Q: What does MACE-MPA-0 (machine-learned potential) give for MgGa2Se2Te2 (No. 5) (-1% biaxial strain in the (100) plane)?
A: The strain energy is 0.905 meV per atom and the average in-plane normal stress (+ tensile, − compressive) is -0.487 GPa.

Task: estimate the SevenNet-l3i5 (machine-learned potential) result for HgGaAlS3Se (No. 1) (-3% biaxial strain in the (010) plane).
Answer: strain energy 9.350 meV per atom and average in-plane normal stress (+ tensile, − compressive) -2.100 GPa

Task: estimate the GFN1-xTB (tight binding) result for 2H-SiC (P63mc) (+1.5% shear strain between [1-100] and [11-20]).
Answer: strain energy 1.091 meV per atom and shear stress σs 2.059 GPa

Q: What does r²SCAN give for BSi2As (No. 122) (+1% biaxial strain in the (100) plane)?
A: The strain energy is 2.345 meV per atom and the average in-plane normal stress (+ tensile, − compressive) is 2.284 GPa.

Q: What does PET-OMAD-S (machine-learned potential) give for ordered In0.5Ga0.25Al0.25P (No. 6) (-3% uniaxial strain along [010], other dimensions held)?
A: The strain energy is 8.097 meV per atom and the uniaxial stress (+ tensile, − compressive) is -3.878 GPa.

Q: What does PET-OMAD-S (machine-learned potential) give for ordered ZnS0.5Se0.5 (No. 115) (+2.4% biaxial strain in the (001) plane)?
A: The strain energy is 5.901 meV per atom and the average in-plane normal stress (+ tensile, − compressive) is 1.865 GPa.

Q: What does HSE06 give for ScZrTaO6 (No. 102) (-2.4% biaxial strain in the (001) plane) (remark: doubtful: two programs disagree under PBEsol)?
A: The strain energy is 16.61 meV per atom.

Task: estimate the rVV10 result for ordered AlSI0.5Br0.5 (No. 8) (+2.4% shear strain between [010] and [100]).
Answer: strain energy 0.429 meV per atom and shear stress σs 0.205 GPa